{"formula": "ZnAgCuSiS2Te2", "sg": "C2", "xc": "N12", "energy of mixing from Cu2ZnSiS2Te2 and Ag2ZnSiS2Te2 in the Fmm2 structure [meV/atom]": 4.179}